Calculated properties

Calculations on cubic WRu2Zn (Fm-3m) with r2SCAN+SOC yield a volume of 14 Å³/atom. Calculations on Ba2EuCu6Al3 (C2/m) with PET-OMat-S (machine-learned potential) yield a transverse speed of sound in a polycrystal of 1.969 km/s and an elastic Debye temperature of 233.5 K.